Calculated properties

Calculations on a Ti–vacancy defect pair ($\mathrm{Ti_{Mg}}$–$\mathrm{V_{Mg}}$) in magnesia (charge +2, spin 1, about C2v symmetry, nucleus: Mg with 6 O at 2.06 to 2.13 Å, 2.13 Å from the atom with the most spin) with PBEsol on HSE06 geometries (remark: HSE06, which gave the structure, may spread the hole too far) yield a ²⁵Mg quadrupolar coupling constant C$_Q$ of -0.71 MHz and a Voronoi atomic spin population ρ of -0.006 electrons.

With r2SCAN on HSE06 geometries, we obtain for Mg on Si's site in 3C-SiC (F-43m) (3C polytype, charge 0, spin 1, about C3v symmetry, nucleus: Mg with 4 C at 2.04 to 2.14 Å, part of the defect, 2.13 Å from the atom with the most spin) a ²⁵Mg quadrupolar coupling constant C$_Q$ of -16.1 MHz and a Voronoi atomic spin population ρ of 0.095 electrons.

Calculations on a Mg–F defect pair ($\mathrm{Mg_{In}}$–$\mathrm{F_{i}}$) in bixbyite indium sesquioxide (charge -1, spin 1/2, on the In site with 6 O at a mean 2.18 Å, about C1 symmetry, nucleus: Mg with 6 O at 2.01 to 2.20 Å, part of the defect, 2.01 Å from the atom with the most spin) with DD-PBE0 on HSE06 geometries (remark: a lower, rearranged state exists) yield a ²⁵Mg quadrupolar coupling constant C$_Q$ of -7.77 MHz and a Voronoi atomic spin population ρ of -0.004 electrons.

Calculations on a Mg–Si defect pair ($\mathrm{Mg_{Al}}$–$\mathrm{Si_{Al}}$) in theta-aluminium oxide (charge -1, spin 1/2, on the Al site with 4 O at a mean 1.77 Å and the Al site with 6 O at a mean 1.93 Å, about C1 symmetry, nucleus: Mg with 6 O at 2.00 to 2.13 Å, part of the defect, 3.36 Å from the atom with the most spin) with DD-PBE0 on HSE06 geometries (remark: this charge is never the stable one) yield a ²⁵Mg quadrupolar coupling constant C$_Q$ of -4.97 MHz and a Voronoi atomic spin population ρ of 0.000 electrons.